Formula & Symmetry & Case & Method & Remark & Result \\
\hline
alpha-Al$_2$O$_3$ & R$\bar{3}$c & Ni substitutional on Al, total magnetic moment 0 μB for q = +1 and 1 μB for q = 0 & r2SCAN + one-dimensional multiphonon theory with HSE06 coupling & other routes probably dominate; such values missed their lab check badly, and real capture can be far faster & direct multiphonon capture cross-section at 300 K (hole capture at charge 0) 9.5e-18 cm² \\
beta-Si$_3$N$_4$ & - & defect pair of a Ti substitutional on Si and a H interstitial defect, N↑ − N↓ equivalent to 0 μB at q = +1 and 1 μB at q = 0, higher-lying local minimum at q = 0 & HSE06 + one-dimensional multiphonon theory & other routes probably dominate; depends on where the coupling is taken; such values missed their lab check badly, and real capture can be far faster & direct multiphonon capture cross-section at 300 K (hole capture at charge 0) 5.7e-23 cm²; direct multiphonon capture cross-section at 150 K (hole capture at charge 0) 3.8e-23 cm²; direct multiphonon capture cross-section at 450 K (hole capture at charge 0) 1.7e-22 cm²; direct multiphonon capture coefficient at 300 K (hole capture at charge 0) 6.6e-16 cm³/s; activation energy of the capture cross-section near 300 K (hole capture at charge 0) 0.05 eV \\
m-HfO$_2$ & - & W interstitial defect, total magnetic moment 1 μB for q = +1 and 0 μB for q = 0 & r2SCAN + one-dimensional multiphonon theory with HSE06 coupling & the spin is unsure; other routes probably dominate; such values missed their lab check badly, and real capture can be far faster & direct multiphonon capture cross-section at 300 K (electron capture at charge +1) 2.5e-14 cm² \\
4H-SiC & P63mc & F on C's site next to a vacancy of C, on the quasi-cubic site of C and the quasi-cubic site of C, net spin 0 μB at charge +3 and 1 μB at charge +2, in a metastable form at charge +3 & HSE06 + one-dimensional multiphonon theory & from an extrapolated curve; other routes probably dominate; such values missed their lab check badly, and real capture can be far faster & direct multiphonon capture cross-section at 300 K (electron capture at charge +3) 5.5e-22 cm²; direct multiphonon capture cross-section at 150 K (electron capture at charge +3) 1.5e-22 cm²; direct multiphonon capture cross-section at 450 K (electron capture at charge +3) 3.7e-21 cm²; direct multiphonon capture coefficient at 300 K (electron capture at charge +3) 1.1e-14 cm³/s; activation energy of the capture cross-section near 300 K (electron capture at charge +3) 0.09 eV \\